bond scission in CHNH2* yielding CNH2* + H* on hexagonal MoSi2(10-11) terminated by Si atoms | rev-vdW-DF2 | C-H distance in the transition state (breaking bond) 1.57 Å | magnitude of the transition state's imaginary frequency (rigid slab) 624 cm-1 | net Bader charge on the adsorbate in the transition state -0.77 e | zero-point correction to the forward barrier -0.18 eV
reaction Ru(dmbd)(CO)3* → Ru(CH3C(CH)C(CH2)CH3)(CO)3* + H* on Ru(0001) precovered with 10.1 H per nm², 1.59 nm² cell, dmbd: 2,3-dimethylbutadiene | rev-vdW-DF2 (remark: the search may have missed a lower arrangement of the layer) | C-H distance in the transition state (breaking bond) 1.59 Å | magnitude of the transition state's imaginary frequency (rigid slab) 879 cm-1 | net Bader charge on the adsorbate in the transition state -0.86 e | zero-point correction to the forward barrier -0.17 eV
CH3O(a) → HCHO(a) + H(a) on the Mo(321) facet | rev-vdW-DF2 | C-H distance in the transition state (breaking bond) 1.57 Å | magnitude of the transition state's imaginary frequency (rigid slab) 940 cm-1 | net Bader charge on the adsorbate in the transition state -0.76 e | zero-point correction to the forward barrier -0.16 eV
CH3CH(CH3)NC(CH3)(O)NCH(CH3)CH3(a) → CH3CH(CH3)NC(CH3)(O)NC(CH3)CH3(a) + H(a) on the Co(0001) facet | rev-vdW-DF2 | C-H distance in the transition state (breaking bond) 1.46 Å | magnitude of the transition state's imaginary frequency (rigid slab) 778 cm-1 | net Bader charge on the adsorbate in the transition state -1.44 e | zero-point correction to the forward barrier -0.17 eV
CCHO(a) → CCO(a) + H(a) on the Ir(211) facet | rev-vdW-DF2 | C-H distance in the transition state (breaking bond) 1.58 Å | magnitude of the transition state's imaginary frequency (rigid slab) 602 cm-1 | net Bader charge on the adsorbate in the transition state -0.42 e | zero-point correction to the forward barrier -0.16 eV
CH4(ads) → CH3(ads) + H(ads) on ε-TaN(10-11) (N termination) | rev-vdW-DF2 | C-H distance in the transition state (breaking bond) 1.44 Å | magnitude of the transition state's imaginary frequency (rigid slab) 1060 cm-1 | net Bader charge on the adsorbate in the transition state -0.37 e | zero-point correction to the forward barrier -0.12 eV
decomposition of chemisorbed or physisorbed CH3O to surface-bound HCHO and H on Al/Rh-terminated RhAl(110) | rev-vdW-DF2 | C-H distance in the transition state (breaking bond) 1.59 Å | magnitude of the transition state's imaginary frequency (rigid slab) 808 cm-1 | net Bader charge on the adsorbate in the transition state -0.76 e | zero-point correction to the forward barrier -0.15 eV
elementary step CH3O* + * → HCHO* + H* on tetragonal WSi2(112) with Si termination | rev-vdW-DF2 | C-H distance in the transition state (breaking bond) 2.00 Å | magnitude of the transition state's imaginary frequency (rigid slab) 580 cm-1 | net Bader charge on the adsorbate in the transition state -0.96 e | zero-point correction to the forward barrier -0.19 eV
reaction Me-amd* → CH3NC(CH3)NCH2* + H* on Al/Ni-terminated NiAl(110), Me-amd: N,N'-dimethylacetamidinate | rev-vdW-DF2 | C-H distance in the transition state (breaking bond) 1.57 Å | magnitude of the transition state's imaginary frequency (rigid slab) 890 cm-1 | net Bader charge on the adsorbate in the transition state -1.11 e | zero-point correction to the forward barrier -0.16 eV
decomposition of chemisorbed or physisorbed CH3CCHCCH2 to surface-bound CH2CCHCCH2 and H on Al/Sc-terminated Al3Sc(111) | rev-vdW-DF2 | C-H distance in the transition state (breaking bond) 1.65 Å | magnitude of the transition state's imaginary frequency (rigid slab) 1042 cm-1 | net Bader charge on the adsorbate in the transition state -2.70 e | zero-point correction to the forward barrier -0.17 eV
the reaction cyclo[CH2CH2CH2CHCH]* → cyclo[CH2CH2CHCHCH]* + H* on Al-terminated RuAl(100) | rev-vdW-DF2 | C-H distance in the transition state (breaking bond) 1.84 Å | magnitude of the transition state's imaginary frequency (rigid slab) 498 cm-1 | net Bader charge on the adsorbate in the transition state -1.59 e | zero-point correction to the forward barrier -0.15 eV
the reaction C2H5* → CH3CH* + H* on W(110) | rev-vdW-DF2 | C-H distance in the transition state (breaking bond) 1.64 Å | magnitude of the transition state's imaginary frequency (rigid slab) 894 cm-1 | net Bader charge on the adsorbate in the transition state -0.79 e | zero-point correction to the forward barrier -0.15 eV
surface decomposition of CH3CH(CH3)NCH2* to CH3CH(CH3)NCH* + H* on the Si termination of CoSi2(111) | rev-vdW-DF2 | C-H distance in the transition state (breaking bond) 1.48 Å | magnitude of the transition state's imaginary frequency (rigid slab) 871 cm-1 | net Bader charge on the adsorbate in the transition state -1.09 e | zero-point correction to the forward barrier -0.15 eV
the reaction cyclo[CH2CH2CH2CH2CH2CH2CH2CH2]* → cyclo[CH2CH2CH2CH2CH2CH2CH2CH]* + H* on Si-terminated PtSi(011) (axes b < a < c) | rev-vdW-DF2 | C-H distance in the transition state (breaking bond) 1.50 Å | magnitude of the transition state's imaginary frequency (rigid slab) 1196 cm-1 | net Bader charge on the adsorbate in the transition state -0.25 e | zero-point correction to the forward barrier -0.15 eV
Rh(CH2CHCHCH2)(a) → Rh(CH2CHCHCH)(a) + H(a) on the Rh(111) facet | rev-vdW-DF2 | C-H distance in the transition state (breaking bond) 1.60 Å | magnitude of the transition state's imaginary frequency (rigid slab) 803 cm-1 | net Bader charge on the adsorbate in the transition state -0.13 e | zero-point correction to the forward barrier -0.18 eV
the reaction HCN* → CN* + H* on Si-terminated TiSi(210) (axes b < c < a) | rev-vdW-DF2 | C-H distance in the transition state (breaking bond) 1.67 Å | magnitude of the transition state's imaginary frequency (rigid slab) 877 cm-1 | net Bader charge on the adsorbate in the transition state -1.62 e | zero-point correction to the forward barrier -0.16 eV
surface decomposition of CH3CCH2* to CH2CCH2* + H* on the Si termination of NiSi2(111) | rev-vdW-DF2 | C-H distance in the transition state (breaking bond) 1.48 Å | magnitude of the transition state's imaginary frequency (rigid slab) 978 cm-1 | net Bader charge on the adsorbate in the transition state -1.44 e | zero-point correction to the forward barrier -0.16 eV
conversion of Ta(CH3CH(CH2)CH3)(CH3)3Cl to Ta(CH3C(CH2)CH3)(CH3)3Cl + H (all species adsorbed) on the Al termination of Al3Ta(110) | rev-vdW-DF2 (remark: further bonds break past the saddle) | C-H distance in the transition state (breaking bond) 1.56 Å | magnitude of the transition state's imaginary frequency (rigid slab) 687 cm-1 | net Bader charge on the adsorbate in the transition state -1.52 e | zero-point correction to the forward barrier -0.14 eV
H atom transfer from adsorbed CHNH2 to the Al-terminated θ-CuAl2(001) surface, leaving CNH2* | rev-vdW-DF2 | C-H distance in the transition state (breaking bond) 1.99 Å | magnitude of the transition state's imaginary frequency (rigid slab) 415 cm-1 | net Bader charge on the adsorbate in the transition state -1.63 e | zero-point correction to the forward barrier -0.19 eV
reaction cyclo[CH2CHCHCHCHCH]* → C6H6* + H* on Si-terminated C49-TiSi2(021) (axes a < c < b) | rev-vdW-DF2 | C-H distance in the transition state (breaking bond) 1.27 Å | magnitude of the transition state's imaginary frequency (rigid slab) 235 cm-1 | net Bader charge on the adsorbate in the transition state 0.04 e | zero-point correction to the forward barrier -0.12 eV
dissociation of adsorbed CH2NC into adsorbed CHNC and an adsorbed H atom on Ni-terminated δ-Ni2Si(100) (axes b < a < c) | rev-vdW-DF2 | C-H distance in the transition state (breaking bond) 1.78 Å | magnitude of the transition state's imaginary frequency (rigid slab) 607 cm-1 | net Bader charge on the adsorbate in the transition state -0.66 e | zero-point correction to the forward barrier -0.15 eV
cyclo[CH2CH2CH2CH2CH2CH]* → cyclo[CH2CH2CH2CH2CHCH]* + H* on Ru/Si-terminated CsCl-type RuSi(110) | rev-vdW-DF2 | C-H distance in the transition state (breaking bond) 1.57 Å | magnitude of the transition state's imaginary frequency (rigid slab) 639 cm-1 | net Bader charge on the adsorbate in the transition state -0.11 e | zero-point correction to the forward barrier -0.12 eV
surface decomposition of CHNH* to CNH* + H* on the Al termination of Al3Ti(110) | rev-vdW-DF2 | C-H distance in the transition state (breaking bond) 1.50 Å | magnitude of the transition state's imaginary frequency (rigid slab) 817 cm-1 | net Bader charge on the adsorbate in the transition state -2.11 e | zero-point correction to the forward barrier -0.19 eV
CH2C + O → CHC + OH reaction with all species adsorbed on Cu(111) | rev-vdW-DF2 | C-H distance in the transition state (breaking bond) 1.34 Å | H-O distance in the transition state (forming bond) 1.30 Å | magnitude of the transition state's imaginary frequency (rigid slab) 1414 cm-1 | net Bader charge on the adsorbate in the transition state -1.23 e | zero-point correction to the forward barrier -0.15 eV